DFT results

Q: What does PET-OMAD-S (machine-learned potential) give for a Nb<sub>4</sub>Pt<sub>3</sub>Rh(110) slab in P4/mmm (7.9 Å film)?
A: The surface energy is 2.53 J/m².

Q: What does PET-MAD-S 1.6 (machine-learned potential) give for the point defect Bi<sub>Ta</sub> (next to 2 Mo, 2 Ta and 4 W) in Mo<sub>2</sub>Ta<sub>3</sub>W<sub>3</sub> in Amm2 (1 in 12)?
A: The substitution energy is 2.80 eV.

Task: estimate the HSE06 result for a neutral N interstitial in LaCoNi in P-6m2 (24-atom cell, from the pure elements) (remark: doubtful: it includes the strain energy of another functional's geometry).
Answer: defect formation energy -5.72 eV

Task: estimate the MS-PBEl result for Ge substituting for Cu in B2 PdCu in Pm-3m (1 in 16).
Answer: density of states within about 0.4 eV of the Fermi level 0.690 states/eV per atom

Q: What does LDA give for C<sub>4</sub>Hf<sub>7</sub>Si<sub>2</sub>Zr in Cm?
A: The calculated band gap is 0.00 eV.

Q: What does PBEsol+SOC give for Mn substituting for Al in B2 CoAl in Pm-3m (1 in 16)?
A: The density of states within about 0.4 eV of the Fermi level is 0.498 states/eV per atom, the net spin moment of the cell is 4.946 μB, the largest spin moment on one atom is 3.096 μB and the largest orbital moment on one atom, in size is 0.017 μB.

Task: estimate the r2SCAN result for the point defect As<sub>Sn</sub> (next to 2 Ge and 2 Sn) in GeSi<sub>2</sub>Sn in Pmm2 (1 in 8).
Answer: density of states within about 0.4 eV of the Fermi level 0.155 states/eV per atom

Q: What does PBEsol+DMFT give for a HfIr<sub>2</sub>Mn(110) slab in Fm-3m (4.4 Å film)?
A: The largest lasting moment of a d shell in the paramagnet is 4.042 μB and the largest instantaneous moment of a d shell is 4.135 μB.

Task: estimate the r2SCAN+SOC result for the point defect Cu<sub>Pt</sub><sup>0</sup> (next to 3 Au, 6 Cu and 3 Pt) in Au<sub>2</sub>Cu<sub>4</sub>Pt<sub>3</sub> in C2/m (36-atom cell, from the pure elements) (remark: doubtful: it includes the strain energy of another functional's geometry).
Answer: defect formation energy -0.07 eV

Task: estimate the r2SCAN result for the point defect Mo<sub>Ta</sub> in AlNi<sub>9</sub>Ta<sub>2</sub> in P4/mmm (1 in 8).
Answer: lattice constant a 3.608 Å, lattice constant c 10.74 Å, mean distance from the doped site to its 12 nearest neighbours 2.541 Å and change in volume per atom -0.299 %

Q: What does PET-MAD-S 1.6 (machine-learned potential) give for Ga<sub>2</sub>Pt<sub>7</sub>Sn in I4/mmm?
A: The bulk modulus is 180 GPa.

Task: estimate the r2SCAN result for the point defect V<sub>Nb</sub><sup>0</sup> in CHf<sub>2</sub>N<sub>3</sub>Nb<sub>2</sub> in P4/mmm (32-atom cell, from the pure elements).
Answer: defect formation energy 1.60 eV

Q: What does r2SCAN+SOC give for Ca substituting for K (14-fold site) in K3Sb2 in C2/c (1 in 18) (remark: doubtful: the average over energy may be far from the value at the Fermi level itself, and can even change the other way)?
A: The density of states within about 0.4 eV of the Fermi level is 0.582 states/eV per atom.

Q: What does MS-PBEl give for IrPd5 in Amm2?
A: The density of states within about 0.4 eV of the Fermi level is 1.690 states/eV per atom.

Task: estimate the PBEsol result for an AlIr<sub>8</sub>(001) slab in I4/mmm (3.8 Å film).
Answer: density of states within about 0.2 eV of the Fermi level 1.693 states/eV per atom

Q: What does LDA give for Cu2NiPd4 in C2/m (remark: doubtful: it includes the strain energy of another functional's geometry)?
A: The energy of mixing from Cu2Pd5 and Cu2Ni5 in the C2/m structure is 21.78 meV/atom.

Q: What does r2SCAN0 give for the point defect H<sub>i</sub><sup>0</sup> in ClCs<sub>5</sub>F<sub>4</sub> in C2/m (30-atom cell) (remark: doubtful)?
A: The net spin moment of the cell is 1 μB.

Task: estimate the TASK result for a wurtzite magnesium sulfide(11-20) slab in P6<sub>3</sub>mc (6.0 Å film).
Answer: ionization potential 6.49 eV

Task: estimate the SevenNet-l3i5 (machine-learned potential) result for Au<sub>2</sub>PdSn<sub>3</sub> in R-3c.
Answer: elastic constant C44 19.61 GPa and Poisson's ratio (Hill average) 0.395

Task: estimate the r2SCAN result for Ti4CSb2 in I4/mmm.
Answer: density of states within about 0.2 eV of the Fermi level 0.896 states/eV per atom

Q: What does r2SCAN give for a freestanding sheet of Cl<sub>2</sub>CrO<sub>2</sub>Tl in Pmm2 (2 layers)?
A: The net moment is 0.50 μB per atom.

Task: estimate the PET-OMat-S (machine-learned potential) result for a CeLi<sub>3</sub>Sb<sub>2</sub>(10-10) slab in P-3m1 (3.9 Å film).
Answer: surface energy 0.78 J/m²

Q: What does r2SCAN give for the (11-20) surface of MgCo4Ga3 in R-3m (6.1 Å film) (remark: doubtful)?
A: The surface energy is 1.61 J/m².

Q: What does HSEsol give for a (100)-cut slab of Al<sub>4</sub>CoCu<sub>2</sub> (about 12 Å thick (on the ordered crystal's own axes))?
A: The calculated band gap is 0.00 eV.